First-principles data

compound; space group; system; theory; remark; result
TaWN; P4/nmm; zirconium atom occupying a tantalum lattice site, 1-in-8 replacement; HSE06; -; density of states within about 0.4 eV of the Fermi level 0.211 states/eV per atom
Zr2NiAu3Al2; P3m1; neutral interstitial carbon atom, supercell size: 32 atoms; HSE06; -; density of states within about 0.4 eV of the Fermi level 0.303 states/eV per atom
beta-FeSi2; -; lithium atom occupying a silicon lattice site (site 1 of 2), 1-in-16 replacement; PBEsol+SOC; doubtful: the moment doesn't fit the electron count, so bands are partly filled on this k-mesh; "net spin moment of the cell 1.406 μB; largest spin moment on one atom 0.775 μB; largest orbital moment on one atom, in size 0.042 μB"
(010)-oriented PbSnSSe surface; P21/m; film thickness 8.4 Å; TM; doubtful: it includes the strain energy of another functional's geometry; surface energy 0.25 J/m²
LaO2; P-1; chlorine atom occupying an oxygen lattice site (site 3 of 3), 1-in-18 replacement; r2SCAN; -; density of states within about 0.4 eV of the Fermi level 0.589 states/eV per atom
Bi2InSbSTe5; Pm; -; r2SCAN+D3(BJ); doubtful: the cell and its end members may not have kept one structure; energy of mixing from Bi2Sb2STe5 and Bi2In2STe5 in the P2/m structure -10.80 meV/atom
(11-20)-oriented La2CoAlO6 surface; R-3; film thickness 10.7 Å; HSE06; -; surface energy 1.41 J/m²
Nb2Mn3Pt; R-3m; palladium atom occupying a platinum lattice site, 1-in-4 replacement; r2SCAN+rVV10; -; substitution energy 0.95 eV